First-principles data

Crystal, Symmetry, Case, Functional, Remark, Surface formation energy [J m-2]
orthorhombic sodium carbide (NaC), No. 71, "(010) face, 8.1 Å thin film", PBEsol, -, 0.55
full-Heusler NbNi2Sn, -, "(110) face, 8.7 Å thin film", GAM, doubtful: it includes the strain energy of another functional's geometry, 1.78
rhombohedral La1 Se1 Sr1 Te1, No. 160, "(11-20) face, 8.8 Å thin film", PBEsol, -, 0.79
YPdAl, Pnma, "(001) surface, 7.7 Å film", PBEsol, -, 1.58
monoclinic tungsten titanium vanadium carbide (WTi2VC4), No. 12, "(010) face, 6.0 Å thin film", r2SCAN, -, 3.33
tetragonal W-Ir-Pt compound W2IrPt, No. 123, "(110) face, 9.6 Å thin film", HSE06, doubtful: it includes the strain energy of another functional's geometry, 3.47
SrAg4Ge2, Cmmm, "(100) surface, 8.8 Å film", r2SCAN, -, 0.98
tetragonal Ag2 K1 P1 Se4, No. 121, "(100) face, 10.3 Å thin film", PBEsol, -, 0.16
orthorhombic Cd5 S2 Se3, No. 44, "(100) face, 6.3 Å thin film", LDA, doubtful: it includes the strain energy of another functional's geometry, 0.56
tetragonal barium nickel ruthenium germanide (BaNiRuGe2), No. 119, "(100) face, 8.1 Å thin film", HSE06, doubtful: it includes the strain energy of another functional's geometry, 1.12
trigonal indium aluminum arsenide (In3AlAs4), No. 156, "(11-20) face, 8.4 Å thin film", r2SCAN, -, 0.52
rhombohedral Cd3 S3 Te1 Zn1, No. 160, "(11-20) face, 4.1 Å thin film", PBEsol, -, 0.71
tetragonal Co-Ni-Cu compound CoNi2Cu, No. 123, "(110) face, 3.5 Å thin film", LDA, doubtful: it includes the strain energy of another functional's geometry, 3.13
tetragonal Y-Ni-Au compound Y5NiAu4, No. 123, "(101) face, 13.8 Å thin film", AM05, doubtful: it includes the strain energy of another functional's geometry, 1.43
orthorhombic As1 In2 Sb1, No. 26, "(110) face, 15.4 Å thin film", TM, doubtful: it includes the strain energy of another functional's geometry, 0.44
Zr2Pt2Ga, C2/c, "(100) surface, 17.7 Å film", r2SCAN+SOC, doubtful: it includes the strain energy of another functional's geometry, 1.98
tetragonal Hf-Zr-Bi compound HfZrBi, No. 107, "(110) face, 10.6 Å thin film", r2SCAN+SOC, -, 1.25
tetragonal Al1 N1 Ni1 O1, No. 129, "(101) face, 6.3 Å thin film", HSE12s, doubtful: it includes the strain energy of another functional's geometry, 1.05
WPd4Au, Pmmm, "(110) surface, 6.8 Å film", PBEsol, -, 1.80
hexagonal C1 Ge1 V2, No. 194, "(11-20) face, 5.9 Å thin film", PET-MAD-S 1.6 (machine-learned potential), -, 2.55
hexagonal tantalum niobium nitride (TaNbN2), No. 189, "(10-10) face, 10.3 Å thin film", PBEsol, -, 3.33
BaZrWN4, P21/m, "(100) surface, 10.9 Å film", HSE12s, doubtful: it includes the strain energy of another functional's geometry, 0.95
tetragonal Rh-Zn compound RhZn8, No. 139, "(110) face, 11.5 Å thin film", vdW-DF-cx, doubtful: it includes the strain energy of another functional's geometry, 1.34
monoclinic Ti-Al compound Ti2Al5, No. 12, "(100) face, 17.0 Å thin film", LDA, doubtful: it includes the strain energy of another functional's geometry, 2.00
tetragonal WO3, No. 130, "(101) face, 6.6 Å thin film", PBEsol, -, 0.78
tetragonal Ru-Cu-Al compound Ru4CuAl5, No. 83, "(101) face, 11.0 Å thin film", SevenNet-0 (machine-learned potential), -, 2.25
YZnGa3, I4mm, "(100) surface, 12.5 Å film", LDA, doubtful: it includes the strain energy of another functional's geometry, 1.01
tetragonal Au-Ag compound AuAg4, No. 139, "(110) face, 4.1 Å thin film", HSE06, doubtful: it includes the strain energy of another functional's geometry, 0.89
orthorhombic V-Mo-Ru compound V3Mo2Ru, No. 65, "(010) face, 19.2 Å thin film", SG4, doubtful: it includes the strain energy of another functional's geometry, 3.09
PdAu2In, I-4m2, "(100) surface, 8.2 Å film", PET-OMAD-S (machine-learned potential), -, 1.17
K2NaSbO4, I-4, "(100) surface, 12.2 Å film", PBEsol, -, 0.29
monoclinic yttrium scandium gallium nitride (Y2Sc3GaN6), No. 12, "(100) face, 20.6 Å thin film", HISS, doubtful: it includes the strain energy of another functional's geometry, 0.92